First-principles data

According to DFT (r2SCAN), GaGeO₃ [P3̄1m] has a volume per atom of 12.4 Å3/atom.